Simulation summary

## the gas-phase dissociation PHEt⁻ → PH⁻ + C2H5
ωB97M-V//ωB97X-D3(BJ) results
remark: not checked against measurements
ΔE of dissociation at 0 K: 2.76 eV

## shorted metal-ferroelectric-metal structure of Pca2_1 Hf₀.₅Zr₀.₅O₂(111) with Ru(0001) as top and bottom electrodes, 6 cation planes thick, ordered alloy, hcp Ru strained to fit the film, abrupt single-domain model, polarization counted from cubic fluorite, with 1/2 O added and 1/2 H added for each outermost cation at its top interface, polarized toward the top interface
RPBE on r2SCAN+rVV10 geometries results
remark: not checked against measurements; the film became distorted at an interface
E_z in the film (+z along the out-of-plane polarization): 4.0 MV/cm

## scission of surface-bound CHC into surface-bound CH and a carbon adatom on the Si termination of NiSi₂(111)
rev-vdW-DF2 results
remark: the surface itself rearranges
TS bond distance of the cleaving C–C bond: 1.95 Å
modulus of the imaginary harmonic frequency of the transition structure on a rigid slab: 339 cm⁻¹
Q_ads^TS (Bader, net): -2.79 e
ΔE_ZPE‡ for the forward reaction: -0.06 eV

## wurtzite GaN, vacancy-manganese pair (Vac_Ga–Mn_Ga), net spin moment: 3 μB for charge -2, 4 μB for charge -3
DFT (r2SCAN) results
remark: such values missed their lab check
relaxation energy in charge state -2, from the equilibrium geometry of charge state -3: 0.52 eV
Huang–Rhys factor S for relaxation in charge state -2 from the geometry of charge state -3: 11
ħω_eff, charge state q = -2, along the -2/-3 configuration coordinate: 40 meV
relaxation energy in charge state -3, from the equilibrium geometry of charge state -2: 0.63 eV
Huang–Rhys factor S for relaxation in charge state -3 from the geometry of charge state -2: 14
ħω_eff, charge state q = -3, along the -2/-3 configuration coordinate: 40 meV

## gas-phase dissociation HfCl2(NMe2)⁻ → HfCl(NMe2)⁻ + Cl
ωB97M-V//ωB97X-D3(BJ) results
remark: not checked against measurements
ΔE of dissociation at 0 K: 5.46 eV

## amorphous indium zinc oxide (1:2 In:Zn) with one O replaced by N, where the host O had bonds of 1.88 Å to Zn and 2.03 and 2.05 Å to In, Fermi level at the bottom of the conduction band, with respect to 1/2 N₂ and 1/2 O₂
DD-PBE0 results
remark: a learned potential made the glass; not checked against measurements, and a related check on crystals missed; one site in one model
formation energy in charge state +1: 5.65 eV
formation energy in charge state -1: 3.58 eV

## initially bare TiN(100), then modified (N replaced by 3 F: 2.8 per nm²), recoil ejection of F from the surface, kick along the outward normal to the F atom, which has 2 F-Ti bonds to the surface and is outermost, 0.71 nm² cell at 0 K
r2SCAN molecular dynamics results
remark: not checked against measurements; the fragment may still share charge with the slab where its flight was stopped; from the kinematics of one elastic head-on hit from behind, so not a sputtering threshold
He ion energy at which the maximum energy transfer equals the threshold recoil energy: 16.2 eV
Ne ion energy at which the maximum energy transfer equals the threshold recoil energy: 9.35 eV
Ar ion energy at which the maximum energy transfer equals the threshold recoil energy: 10.7 eV
Kr ion energy at which the maximum energy transfer equals the threshold recoil energy: 15.5 eV
Xe ion energy at which the maximum energy transfer equals the threshold recoil energy: 21.1 eV
lowest primary electron energy able to impart the threshold recoil: 75.3 keV

## SiBrI_ads → SiI_ads + Br_ads on silicon-terminated Mo₃Si(110)
rev-vdW-DF2 results
bromine-silicon distance in the activated complex (bond being broken): 2.95 Å
modulus of the imaginary harmonic frequency of the transition structure on a rigid slab: 132 cm⁻¹
Q_ads^TS (Bader, net): -0.48 e
ΔE_ZPE‡ for the forward reaction: -0.01 eV

## Al8 Cu4 Lu1 (I4/mmm, tetragonal), r2SCAN-relaxed structure
hybrid DFT (HSE06) results
ballistic conductance per unit area across the (001) plane: 0.440 ×10¹⁵ S/m²
ballistic conductance per unit area across the (100) plane: 0.411 ×10¹⁵ S/m²
ballistic conductance per unit area across the (110) plane: 0.445 ×10¹⁵ S/m²
ballistic conductance per unit area across the (101) plane: 0.425 ×10¹⁵ S/m²
ballistic conductance per unit area across the (111) plane: 0.422 ×10¹⁵ S/m²

## free-standing ZrO₂ slab (parent phase: polar orthorhombic Pca21, orientation: (110), cation layers: 8), bulk P along [001], H₂O surface density of 5 per 37 Å² on each of the two faces
LDA on r2SCAN+rVV10 geometries results
remark: not checked against measurements
energy with respect to the bulk monoclinic (P21/c) phase and isolated H₂O at 0 K: -419.3 meV per cation
total energy of the corresponding bulk phase relative to the bulk m-phase (P21/c): 40.1 meV per cation

## gaseous ZrCpH3, name: (cyclopentadienyl)trihydridozirconium
ωB97M-V//ωB97X-D3(BJ) results
remark: not checked against measurements
vertical IP: 9.70 eV
AIE (cation rearranges): 7.26 eV
electron affinity (vertical): 0.26 eV
adiabatic electron affinity (AEA): 0.67 eV
anion vertical detachment energy: 0.92 eV

## a-InGaZnO₄, O atom (neighbours Ga at 1.91 Å (which has 5 O), In at 2.11 Å (5 O), In at 2.15 Å (6 O); 2.41 Å from the defect) at an O vacancy (charge 0; the missing O was bonded to 1 In and 3 Ga; nearest metals Ga at 1.8 Å, Ga at 2.3 Å, Ga at 2.3 Å, In at 2.4 Å and Ga at 3.6 Å), broadened by 1 eV, energy scale aligned to the experimental peak of ZnO
r2SCAN with a full core hole results
remark: such values missed their lab check; a learned potential made the glass; it may ionize in a larger cell
oxygen K-edge absorption peak energy (5th of 5 peaks): 544.9 eV

## HfCp(NMe2)3 adsorbed on α-cristobalite SiO2(101) with 4.9 single silanols per nm², molecular adsorption, coverage 0.61 nm⁻²
r2SCAN+rVV10 results
surface deformation energy: 0.41 eV
adsorbate deformation energy: 0.17 eV
interaction energy of the strained adsorbate and surface in the distortion/interaction analysis: -1.72 eV
non-local dispersion part of the adsorption energy: -0.51 eV

## cyclo[C(CH₂CH₃)CH₂CH₂CH₂CH₂]* on Ru(10-15)
rev-vdW-DF2 results
adsorbate net charge from Bader charge analysis: -0.11 e
adsorption-induced work function shift Δφ for a surface area of 1.35 nm² per adsorbate: -0.78 eV
harmonic ν_max of the adsorbate: 3015 cm⁻¹

## gas-phase reaction AlH2(nPr) → AlH + C3H8
transition-state theory on CCSD(T)//PBE0-D3(BJ) results
remark: not checked against measurements
decadic logarithm of k∞ in s⁻¹ at a temperature of 200 °C: -15.0
decadic logarithm of k∞ in s⁻¹ at a temperature of 300 °C: -10.2
decadic logarithm of k∞ in s⁻¹ at a temperature of 400 °C: -6.8

## ytterbium-doped HfO₂ in the polar Pca2_1 phase, Yb on 6.25% of cation sites with compensating V_O on 1.56% of O sites, stress-free cell, one SQS of composition Hf₃₀Yb₂O₆₃, uniform +P to -P reversal, polar ↔ spacer layers
DFT (r2SCAN) results
remark: the same calculation in r2SCAN+rVV10 missed its lab check; another path to the same state is lower; real films switch at far lower fields
E_c (intrinsic, max. path slope, forward): 14.2 MV/cm
backward intrinsic coercive field (maximum-slope estimate from the switching path): 12.8 MV/cm

## InH₂ + NH₃ dissociation channel of the isolated InH₂(NH₃) molecule
r2SCAN-D4//ωB97X-D3(BJ) results
remark: not checked against measurements
bond cleavage energy at 0 K: 0.62 eV

## La3 Ni4 Si4 (Immm, orthorhombic), crystal structure from r²SCAN, cell edges a, b, c in order of increasing length
r2SCAN with spin–orbit coupling + Boltzmann transport with a constant mean free path results
remark: the same calculation in r2SCAN missed its lab check; a component's sign depends on the scattering that is assumed
initial slope dρ_H/dB of the ordinary Hall resistivity for B ∥ a at 295 K (negative if electron-like): 1.31 ×10⁻¹⁰ m³/C
weak-field ordinary Hall coefficient at 295 K with the magnetic field along the b axis: 3.44 ×10⁻¹⁰ m³/C
ordinary Hall coefficient R_0 in the low-field limit (T = 295 K, H ∥ c, negative for electrons): 0.131 ×10⁻¹⁰ m³/C
direction-averaged ordinary low-field Hall coefficient R_H at 295 K (negative for electrons): 1.62 ×10⁻¹⁰ m³/C

## α-Ga₂O₃ (R-3c, rhombohedral), substitutional arsenic on the gallium site, neutral defect, directionally averaged
r2SCAN + T-matrix and Boltzmann transport results
remark: this method missed its lab check; may not be converged in the phonon mesh
κ_L at 300 K with 1 × 10¹⁷ defects/cm³: 16.3 W/(m·K)
lattice thermal conductivity κ_L (300 K, 1e18 defects/cm³): 16.3 W/(m·K)
κ_lat(300 K) at a defect concentration of 1×10¹⁹ cm⁻³: 16.0 W/(m·K)
300 K lattice thermal conductivity at a defect density of 1E20 cm-3: 14.0 W/(m·K)
lattice thermal conductivity at 300 K for a defect concentration of 1 × 10²¹ cm⁻³: 8.73 W/(m·K)

## a-In–Ga–Zn–O with cation ratio In:Ga:Zn = 1:2:1, O atom (bonded to 2 In and 1 Ga at 1.83 to 2.11 Å), undefected host, quenched structure no. 1
DFT (r2SCAN) results
remark: such values missed their lab check; a learned potential made the glass
electric quadrupole coupling constant C_Q of the O-17 nucleus: 6.31 MHz
asymmetry parameter η of the electric field gradient tensor: 0.32

## α-Al₂O₃ (R-3c, rhombohedral), germanium-carbon pair (Ge_Al–C_Al), in the q = +2 charge state
DFT (r2SCAN) results
remark: such values missed their lab check, which had only other elements
mean initial-state Al 2p binding energy shift of 2 atoms at 3.1 Å from the defect centre, relative to the pristine crystal: 0.30 eV
mean initial-state Al 2p binding energy shift of 3 atoms at 3.8 Å from the defect centre, relative to the pristine crystal: 0.98 eV

## Cd1 Te1 (F-43m, cubic), intrinsic stacking fault on (111), ε_zz = −3% (z ∥ plane normal), enthalpy at the corresponding fixed σ_zz, repeat distance 51 Å
TASK on r2SCAN geometries results
remark: not checked against measurements
calculated energy gap E_g of the pristine crystal (no fault): 1.970 eV

## oxidative attack of CH3C(O)OOH on the Ge–H bond of the SiGe model cluster Ge(SiH₃)₂F-H in aqueous solution, 3 more waters included explicitly, 1 mol dm⁻³ etchant, oxidation proceeds stepwise
ωB97M-V/SMD//B3LYP-D4 results
remark: this method missed its lab check; no saddle was found, so a constrained structure stands in for it
relative electronic energy of TS1 (Ge–O bond forming, separated reactants = 0): -27.1 kJ mol⁻¹

## K on Ta's site in amorphous Ru50Ta50, mean over sites
RPBE on r2SCAN geometries results
remark: not checked against measurements; a learned potential made the glass; only 2 sites gave a value
ΔE_sub, reference: bulk K, bulk Ta: 5.31 eV